When Ta on Si's site in diamond cubic Si [Fd-3m] (charge -1, spin 1, about Td symmetry, nucleus: Si with 4 Si at 2.36 Å, 8.05 Å from the atom with the most spin, mean of 24 alike) is calculated with HSE06 hybrid DFT (remark: the isotropic part lacks core polarization), the principal ²⁹Si hyperfine value (smallest in size) is -0.81 MHz, the principal ²⁹Si hyperfine value (middle in size) is -0.86 MHz and the principal ²⁹Si hyperfine value (largest in size) is -0.93 MHz.
We ran HSE06 hybrid DFT on a complex of a N interstitial and a substitutional N impurity at the C site (Nᵢ–N_C) in 4H-silicon carbide (4H polytype, charge +1, spin 1/2, on the quasi-cubic site of C, about Cs symmetry, nucleus: Si with 1 N at 1.72 Å and 3 C at 1.84 to 1.90 Å, 2.51 Å from the atom with the most spin) (remark: the isotropic part lacks core polarization) and found that its principal ²⁹Si hyperfine value (smallest in size) is -65.9 MHz, its principal ²⁹Si hyperfine value (middle in size) is -65.9 MHz and its principal ²⁹Si hyperfine value (largest in size) is -79.5 MHz.